Simulation summary

crystal & case & functional & remark & result \\
\hline
the gas-phase protolysis ZrF4 + HBr → ZrBrF3 + HF & - & ωB97X-D3(BJ) & - & ΔS_r(T = 298 K, P = 1 bar) 8.0 J/(mol K); zero-point energy difference (products minus reactants) 5.5 kJ mol⁻¹ \\
gas-phase protolysis YCp3 + HI → YCp2I + CpH & - & ωB97X-D3(BJ) & - & ΔS_r(T = 298 K, P = 1 bar) 61.1 J/(mol K); zero-point energy difference (products minus reactants) 9.7 kJ mol⁻¹ \\
exchange reaction TiH2Br2(g) + AlH3(g) → TiH3Br(g) + AlH2Br(g) & - & ωB97X-D3(BJ) & - & ΔS_r(T = 298 K, P = 1 bar) 10.2 J/(mol K); zero-point energy difference (products minus reactants) 0.2 kJ mol⁻¹ \\
oxidative addition Ru(CH2CHCH2)2(g) + N2H4(g) → Ru(CH2CHCH2)2(NH2)2(g) & - & ωB97X-D3(BJ) & - & ΔS_r(T = 298 K, P = 1 bar) -188.0 J/(mol K); zero-point energy difference (products minus reactants) 7.6 kJ mol⁻¹ \\
gas-phase reaction Hf(CH3O)3Cp + SiH(NH2)3 → HfH(CH3O)2Cp + Si(NH2)3(OCH3) & second reactant: a molecular model of a hydride on nitride; surface modeled: silicon nitride & ωB97X-D3(BJ) & - & ΔS_r(T = 298 K, P = 1 bar) 0.5 J/(mol K) \\
oxidative addition Ru(C6H6)(g) + CH4(g) → RuH(C6H6)(CH3)(g) & - & ωB97X-D3(BJ) (ωB97X-V for some structures) & - & ΔS_r(T = 298 K, P = 1 bar) -131.4 J/(mol K); zero-point energy difference (products minus reactants) 1.9 kJ mol⁻¹ \\
oxidative addition IrH(CO)3(g) + CH3CH2I(g) → IrH(C2H5)I(CO)3(g) & - & ωB97X-D3(BJ) & - & ΔS_r(T = 298 K, P = 1 bar) -183.9 J/(mol K); zero-point energy difference (products minus reactants) 8.5 kJ mol⁻¹ \\
OsO4 + H2S → OsO3(OH)(SH) (addition, gas phase) & - & ωB97X-D3(BJ) & - & ΔS_r(T = 298 K, P = 1 bar) -132.0 J/(mol K); zero-point energy difference (products minus reactants) 15.5 kJ mol⁻¹ \\
Ta(NH2)3Cl2 + NH3 → Ta(NH2)4Cl + HCl (gas-phase protonolysis) & - & ωB97X-D3(BJ) & - & ΔS_r(T = 298 K, P = 1 bar) 0.5 J/(mol K); zero-point energy difference (products minus reactants) -7.7 kJ mol⁻¹ \\
gas-phase abstraction Cu(Me-amd) + H → Cu(CH3NC(CH3)NCH2) + H2 & Me-amd: N,N'-dimethylacetamidinate & ωB97X-D3(BJ) & - & ΔS_r(T = 298 K, P = 1 bar) 6.3 J/(mol K); zero-point energy difference (products minus reactants) -5.3 kJ mol⁻¹ \\
gas-phase insertion Mo((CH3)3CN)2Cl2 + SiF2 → Mo((CH3)3CN)2(SiClF2)Cl & - & ωB97X-D3(BJ) & - & ΔS_r(T = 298 K, P = 1 bar) -178.1 J/(mol K); zero-point energy difference (products minus reactants) 8.2 kJ mol⁻¹ \\
the gas-phase abstraction Mo((CH3)3CN)2Cl2 + H → Mo(CH3C(CH2)(CH3)N)((CH3)3CN)Cl2 + H2 & - & ωB97X-D3(BJ) & a species has a lower, rearranged form & ΔS_r(T = 298 K, P = 1 bar) 29.7 J/(mol K); zero-point energy difference (products minus reactants) -12.5 kJ mol⁻¹ \\
Ta(CH3)3Cl2 + SiCl2 → Ta(SiCl2CH3)(CH3)2Cl2 (insertion, gas phase) & - & ωB97X-D3(BJ) & - & ΔS_r(T = 298 K, P = 1 bar) -170.4 J/(mol K); zero-point energy difference (products minus reactants) 9.8 kJ mol⁻¹ \\
gas-phase oxidative addition Mo(EtCp)2 + HI → MoH(EtCp)2I & - & ωB97X-D3(BJ) & - & ΔS_r(T = 298 K, P = 1 bar) -174.7 J/(mol K); zero-point energy difference (products minus reactants) 19.8 kJ mol⁻¹ \\
the gas-phase ligand exchange Sc(Me-amd)3 + AlH3 → ScH(Me-amd)2 + AlH2(Me-amd) & Me-amd: N,N'-dimethylacetamidinate & ωB97X-D3(BJ) & - & ΔS_r(T = 298 K, P = 1 bar) 34.6 J/(mol K); zero-point energy difference (products minus reactants) 4.4 kJ mol⁻¹ \\
oxidative addition RuCl4(g) + HI(g) → RuHCl4I(g) & - & ωB97X-D3(BJ) (ωB97X-V for some structures) & a ground state's spin is unsure; spin-contaminated; a species has a lower, rearranged form & ΔS_r(T = 298 K, P = 1 bar) -124.3 J/(mol K); zero-point energy difference (products minus reactants) 7.5 kJ mol⁻¹ \\
vapor-phase conversion of In(CH3)3 to In(CH3N(CH3)NH)(CH3)2 by protonolysis with (CH3)2NNH2 (byproduct CH4) & - & ωB97X-D3(BJ) & - & ΔS_r(T = 298 K, P = 1 bar) -44.5 J/(mol K); zero-point energy difference (products minus reactants) -3.2 kJ mol⁻¹ \\
gas-phase reaction Hf(OMe)3(OEt) → Hf(OMe)3 + OEt & - & PBE0-D3(BJ) & not checked against measurements & reaction entropy change at 298 K, 1 bar 187 J/(mol K) \\
the gas-phase ligand exchange RhCl(PF3)2 + Al(C2H5)3 → Rh(C2H5)(PF3)2 + Al(C2H5)2Cl & - & ωB97X-D3(BJ) & - & ΔS_r(T = 298 K, P = 1 bar) -11.7 J/(mol K); zero-point energy difference (products minus reactants) 0.4 kJ mol⁻¹ \\
exchange reaction RuHCl3(g) + AlH3(g) → RuH2Cl2(g) + AlH2Cl(g) & - & ωB97X-D3(BJ) & a ground state's spin is unsure & ΔS_r(T = 298 K, P = 1 bar) 27.0 J/(mol K); zero-point energy difference (products minus reactants) 3.1 kJ mol⁻¹ \\
gas-phase protolysis TaH3Cp2 + HBr → TaH3CpBr + CpH & - & ωB97X-D3(BJ) & - & ΔS_r(T = 298 K, P = 1 bar) 55.1 J/(mol K); zero-point energy difference (products minus reactants) 4.0 kJ mol⁻¹ \\
MoOCl4 + CH3CH2OH → MoO(CH3CH2O)Cl3 + HCl (gas-phase protonolysis) & - & ωB97X-D3(BJ) & - & ΔS_r(T = 298 K, P = 1 bar) -19.0 J/(mol K); zero-point energy difference (products minus reactants) -9.1 kJ mol⁻¹ \\
gas-phase ligand exchange Mo((CH3)3CN)2(N(CH3)2)2 + Al(CH3)3 → Mo((CH3)3CN)2(N(CH3)2)(CH3) + Al(N(CH3)2)(CH3)2 & - & ωB97X-D3(BJ) & - & ΔS_r(T = 298 K, P = 1 bar) -10.0 J/(mol K); zero-point energy difference (products minus reactants) 5.8 kJ mol⁻¹ \\
gas-phase ligand exchange WH2Cp2 + Al(C2H5)3 → WH(C2H5)Cp2 + AlH(C2H5)2 & - & ωB97X-D3(BJ) & - & ΔS_r(T = 298 K, P = 1 bar) -5.7 J/(mol K); zero-point energy difference (products minus reactants) 1.3 kJ mol⁻¹ \\
the gas-phase ligand exchange HfI4 + BCl3 → HfClI3 + BCl2I & - & ωB97X-D3(BJ) & - & ΔS_r(T = 298 K, P = 1 bar) 27.9 J/(mol K); zero-point energy difference (products minus reactants) -0.8 kJ mol⁻¹ \\
ReF6 + HCl → ReClF5 + HF (gas-phase protonolysis) & - & ωB97X-D3(BJ) & - & ΔS_r(T = 298 K, P = 1 bar) 6.8 J/(mol K); zero-point energy difference (products minus reactants) 5.6 kJ mol⁻¹ \\
gas-phase abstraction Al(CH3CH(CH3)O)(CH3)2 + H → Al(CH3CH(CH3)O)(CH2)(CH3) + H2 & - & ωB97X-D3(BJ) & - & ΔS_r(T = 298 K, P = 1 bar) 12.9 J/(mol K); zero-point energy difference (products minus reactants) -6.7 kJ mol⁻¹ \\
gas-phase reaction of SiH(N(CH3)2)3 and BH3 yielding SiH2(N(CH3)2)2 and BH2N(CH3)2 & - & ωB97X-D3(BJ) & - & ΔS_r(T = 298 K, P = 1 bar) 23.2 J/(mol K); zero-point energy difference (products minus reactants) 10.7 kJ mol⁻¹ \\
the gas-phase silylation Co(tmeda)Cl2 + SiHCl3 → Co(SiCl3)(tmeda)Cl + HCl & tmeda: tetramethylethylenediamine & ωB97X-D3(BJ) & - & ΔS_r(T = 298 K, P = 1 bar) -22.0 J/(mol K); zero-point energy difference (products minus reactants) -6.4 kJ mol⁻¹ \\
BHCl2 + H2 → BH2Cl + HCl (gas-phase protonolysis) & - & ωB97X-D3(BJ) & - & ΔS_r(T = 298 K, P = 1 bar) 22.5 J/(mol K); zero-point energy difference (products minus reactants) 7.8 kJ mol⁻¹ \\
the gas-phase oxidative addition Rh(CH2CHCH2)(CO)2 + CH3OH → RhH(CH2CHCH2)(CH3O)(CO)2 & - & ωB97X-D3(BJ) & the path may end in a higher isomer of the product & ΔS_r(T = 298 K, P = 1 bar) -172.1 J/(mol K); zero-point energy difference (products minus reactants) 0.1 kJ mol⁻¹ \\
the gas-phase insertion SiHCl3 + SiHCl → SiHCl2SiHCl2 & - & ωB97X-D3(BJ) & - & ΔS_r(T = 298 K, P = 1 bar) -164.1 J/(mol K); zero-point energy difference (products minus reactants) 9.5 kJ mol⁻¹ \\